(010)-oriented In$_{2}$Ti$_{3}$Se$_{6}$ surface (#12), 10.6 Å film | r2SCAN | surface energy 0.53 J/m^2
(010)-oriented HfSc$_{4}$N$_{5}$ surface (#71), 6.7 Å film | PET-OMAD-S (machine-learned potential) | surface energy 1.48 J/m^2
NiAs-type SnPt (#194), Y$_\text{Pt}$, 1 in 16 | PBEsol | electronic density of states near the Fermi level (within about 0.4 eV) 0.423 states/eV per atom
Nb$_{3}$TiZr$_{2}$N$_{6}$ (#156) | vdW-DF3-opt1 | electronic density of states near the Fermi level (within about 0.4 eV) 0.361 states/eV per atom
Zn$_{2}$CdSe$_{3}$ (#9), I$_\text{Se}$ (site 3 of 3), 1 in 18 | r2SCAN (remark: doubtful) | substitution energy 1.91 eV
Al$_{3}$Ga$_{5}$N$_{6}$As$_{2}$ (#156), Ge$_\text{As}$ (next to 4 Ga), 1 in 6 | PBEsol | electronic density of states near the Fermi level (within about 0.4 eV) 0.186 states/eV per atom
Mg3AuZn2 (P4/mmm), (110) surface, 4.7 Å film | WC (remark: doubtful: the cells may differ in a second way, such as a distortion that only some of them made, so their differences needn't come from the stated change) | work function 3.91 eV
RbC2O2 (P-1), Si substituting for C, 1 in 12 | SOGGA11 (remark: doubtful: it includes the strain energy of another functional's geometry) | substitution energy -0.12 eV
mullite-type Al$_{4}$Bi$_{2}$O$_{9}$, H$_\text{O}$ (site 3 of 4), 1 in 18 | LAK (remark: doubtful: it includes the strain energy of another functional's geometry) | substitution energy 6.36 eV
(010)-oriented HgSbTeI surface (#8), 4.2 Å film | HISS | ionization potential (IP) 5.75 eV
Ti5MoCu2 (I4/mmm), (100) surface, 6.7 Å film | PBEsol | work function 4.29 eV
CuSr$_{2}$Si (#160), neutral H$_\text{i}$, 28-atom cell, from the pure elements | PET-OMat-S (machine-learned potential) | formation energy E$_{f}$ -0.43 eV
Sc3ZnAl3Ge2 (P-62m) | PBEsol | volume per atom 17.3 Å^3/atom
6R-TaS2 (R3m), Mo substituting for Ta (site 1 of 2), 1 in 8 | r2SCAN (remark: doubtful: it includes the strain energy of another functional's geometry) | substitution energy 1.52 eV
InAl4P4As (R3m), neutral In-on-Al antisite (site 2 of 4), 40-atom cell, from the pure elements | SevenNet-l3i5 (machine-learned potential) | formation energy E$_{f}$ 0.84 eV
Cu$_{4}$Si$_{2}$Te$_{3}$Se$_{3}$ (#1) | r2SCAN | formation energy -0.22 eV/atom